orthorhombic NbPdGeSi (Pmn2_1, No. 31) / DFT-PBEsol / ΔE_f: -0.33 eV/atom
tetragonal BaSr2SnO (P4/mmm, No. 123) / MACE-MPA-0 (machine-learned potential) / ΔE_f: -1.51 eV/atom
cubic Nb3Pd (Pm-3n, No. 223) / optPBE-vdW / ΔE_f: -0.15 eV/atom
trigonal HfSn3S3Se5 (P3m1, No. 156) / r2SCAN+D3(BJ) / ΔE_f: -0.79 eV/atom
trigonal Pb2SiGeC2 (P3m1, No. 156) / DFT-r2SCAN / ΔE_f: 0.77 eV/atom
orthorhombic CsTlGeCl5Br (Imm2, No. 44) / PET-MAD-S 1.6 (machine-learned potential) / ΔE_f: -1.36 eV/atom
trigonal MgLaAg2Ga2 (P-3m1, No. 164) / PET-MAD-S 1.6 (machine-learned potential) / ΔE_f: -0.44 eV/atom
tetragonal Au2MnGeS4 (I-4, No. 82) / DFT-HSE06 / ΔE_f: -0.38 eV/atom
cubic Sc3GaO (Pm-3m, No. 221) / RPA@r2SCAN / ΔE_f: -1.56 eV/atom
rhombohedral ScCd3AlO6 (R3m, No. 160) / DFT (LDA) / ΔE_f: -2.27 eV/atom
TlNbO4 (Pnc2) / r2SCAN+D3(BJ)-ATM / ΔE_f: -2.03 eV/atom
orthorhombic BaLaAgS3 (Cmcm, No. 63) / AM05 (remark: doubtful: it includes the strain energy of another functional's geometry) / ΔE_f: -1.64 eV/atom
GaAl2B2N5 (Imm2) / DFT-PBEsol / ΔE_f: -0.96 eV/atom
rhombohedral In3Al2P4Sb (R3m, No. 160) / SCAN+rVV10 (remark: doubtful: it includes the strain energy of another functional's geometry) / ΔE_f: -0.35 eV/atom
MgCu3In2 (P-3m1) / DFT-HSE06 (remark: doubtful: it includes the strain energy of another functional's geometry) / ΔE_f: -0.07 eV/atom
CsRbLi2Br3Cl (Amm2) / rSCAN (remark: doubtful: it includes the strain energy of another functional's geometry) / ΔE_f: -1.99 eV/atom
rhombohedral Cd2InSbO6 (R3, No. 146) / SCAN (remark: doubtful: it includes the strain energy of another functional's geometry) / ΔE_f: -1.59 eV/atom
CsRbCu2BrCl3 (Cm) / PET-MAD-S 1.6 (machine-learned potential) / ΔE_f: -1.37 eV/atom
trigonal Zr6C2B (P-31m, No. 162) / DFT-PBEsol / ΔE_f: -0.53 eV/atom
trigonal Cd2Hg3Zn3Se8 (P3m1, No. 156) / optPBE-vdW / ΔE_f: -0.43 eV/atom
rhombohedral Hf2ZrN2 (R-3m, No. 166) / optB86b-vdW / ΔE_f: -1.65 eV/atom
RbK3Tl2I6 (C2) / DFT (LDA) / ΔE_f: -1.50 eV/atom
rhombohedral Mg2AlIn3Se8 (R-3m, No. 166) / PET-OMAD-S (machine-learned potential) / ΔE_f: -0.75 eV/atom
Cd2Mg3ZnTe6 (P1) / vdW-DF-cx / ΔE_f: -0.58 eV/atom
YPd2Ag4 (I4/mmm) / PET-OMAD-S (machine-learned potential) / ΔE_f: -0.22 eV/atom
tetragonal Mn4RhAu3 (I4/mmm, No. 139) / DFT-r2SCAN (remark: not the ground state; doubtful: it relaxed to a cell whose proportions differ from the given one's by over 8%) / ΔE_f: -0.32 eV/atom
rhombohedral HfOHI (R-3m, No. 166) / HSE06+D3(BJ) / ΔE_f: -1.86 eV/atom
tetragonal Zr3Zn2In (P4/mmm, No. 123) / MACE-MPA-0 (machine-learned potential) / ΔE_f: -0.28 eV/atom
tetragonal Ti4ZrC4 (I4/m, No. 87) / DFT-PBEsol / ΔE_f: -0.87 eV/atom
inverse Heusler Mn2RuSn (F-43m) / PET-OMat-S (machine-learned potential) / ΔE_f: 0.02 eV/atom
trigonal Be3HgS3Se (P3m1, No. 156) / DFT-PBEsol / ΔE_f: -0.71 eV/atom
orthorhombic Mg2CdO3 (Immm, No. 71) / DFT-r2SCAN / ΔE_f: -1.69 eV/atom